Simulation summary

Crystal, Symmetry, Functional, Remark, E_f [eV/atom]
La₂GaFeO₆, "R3̄, #148", LAK, not the ground state; doubtful: it includes the strain energy of another functional's geometry, -2.97
SrPtGe₃, "I4mm, #107", r2SCAN-L, -, -0.59
Nb₂Ag, "P4/nmm, #129", HSE06, -, 0.14
HfZrTi₂S₈, "P3m1, #156", MACE-MPA-0+D3(BJ) (machine-learned potential), -, -1.50
SrAg2P2, I4/mmm, r2SCAN, -, -0.51
W₆IrNi, "Pm3̄, #200", OFR2, -, 0.08
Co₄P₄Se₃S, "R3, #146", optPBE-vdW, -, -0.46
BaPtZn₂, "R3̄m, #166", MACE-MPA-0 (machine-learned potential), -, -0.52
Ag₂CaGeCl₆, "R3, #146", PBEsol, -, -1.15
InGdPtGe₂, "I4̄m2, #119", r2SCAN, -, -0.51
RaAl₂H₆, "R3m, #160", PET-MAD-S 1.6 (machine-learned potential), -, -0.05
K₃RbF₈, "Immm, #71", HSE06, -, -1.48
Sn₂SSeTe₂, "P3m1, #156", LDA, -, -0.22
Sc3Co2Ga, P4/mmm, LDA, doubtful: it includes the strain energy of another functional's geometry, -0.48
CrCdAlF₆, "P312, #149", HSE06, -, -2.38
CdZnAlIn₃O₈, "R3m, #160", LDA, -, -1.98
PbCdSe₂, "R3m, #160", LDA, -, -0.43
Pt6Zn2N, P4/mmm, HSE06, -, -0.05
ZnCo₃Al₂, "P4/mmm, #123", HSE06, doubtful: it includes the strain energy of another functional's geometry, -0.22
AgIn₂Ga, "Cm, #8", HSE06, doubtful: it includes the strain energy of another functional's geometry, 0.05
SrCaNi₂Zn, "Imm2, #44", HSE06, -, -0.12
MgCdHgTe₃, "Cm, #8", PBEsol, -, -0.44
B2 CoFe, -, PET-OMat-S (machine-learned potential), -, -0.06
Ga7P3Bi2Sb2, R3m, LDA, doubtful: it includes the strain energy of another functional's geometry, -0.12
Sr₂CdO₃, "Immm, #71", MACE-MPA-0 (machine-learned potential), -, -2.20
ZrHfS₃Te, "P3m1, #156", rVV10, -, -1.46
Ba₂MgP₂, "Cmc2₁, #36", PET-MAD-S 1.6+D3(BJ) (machine-learned potential), -, -1.23
HfZnNi, "I4mm, #107", AM05, -, -0.29
HfZrMoGa, "P4mm, #99", HSE06, -, -0.37
PdNiF₆, "R3̄, #148", revTPSS, doubtful: it includes the strain energy of another functional's geometry, -1.42
InAl₆P₇, "R3m, #160", PET-OMat-S+D3(BJ) (machine-learned potential), -, -0.51
TiSnPtS₆, "P3m1, #156", r2SCAN-L, doubtful: it includes the strain energy of another functional's geometry, -0.79